Calculated properties

* Si–Si bond scission in SiF3-Si(SiH3)2GeH3 (SiGe cluster model) by aqueous F⁻, 1 M etchant, 3 more waters treated explicitly, associative channel: ωB97M-V/SMD//B3LYP-D4 (remark: this method missed its lab check; the vibrations don't confirm a saddle) G(TS3) − G(separated reactants), Si–Si breaks, 25 °C 15.7 kJ mol⁻¹
* aqueous Hf(OH)F2-OHf(OH)3 + H3PO4 reaction (Hf–O cleavage, HfO2 cluster model), 3 additional explicit water molecules, 1 M etchant, pathway in which the metal first binds the incoming group: PBE0-D3(BJ)/SMD//B3LYP-D4 (remark: this method missed its lab check; no saddle was found, so a constrained structure stands in for it; in ωB97M-V/SMD it lies below a neighboring minimum, so is no barrier from that side; includes the metal's uptake of water; the metal may hold too few waters; forms with a further bridge, which can be much lower, were left out) relative Gibbs energy of TS3 (Hf-O scission, 25 °C, separated reactants = 0) -95.4 kJ mol⁻¹
* aqueous-phase Si–O bond cleavage of Si(NH2)(OH)2–OSiH3 (silicon oxynitride cluster) by OH⁻ in the presence of N(CH3)4⁺, extra explicit H2O: 3, etchant: 1 mol/L, preassociated, mechanism: associative: LC-ωPBE-D3(BJ)/SMD//B3LYP-D4 (remark: this method missed its lab check; in ωB97M-V/SMD it lies below a neighboring minimum, so is no barrier from that side) Gibbs energy ΔG of transition state 3 (hydrogen transfer step) with respect to infinitely separated reactants at 25 °C -6.3 kJ mol⁻¹
* aqueous cleavage of the Si-P bond in SiF3-PH2 (cluster model of phosphorus-doped silicon) by OH⁻, 1 M etchant, 3 more waters treated explicitly, associative channel: LC-ωPBE-D3(BJ)/SMD//B3LYP-D4 (remark: this method missed its lab check; in ωB97M-V/SMD it lies below a neighboring minimum, so is no barrier from that side) Gibbs energy ΔG of transition state 3 (hydrogen transfer step) with respect to infinitely separated reactants at 25 °C -29.8 kJ mol⁻¹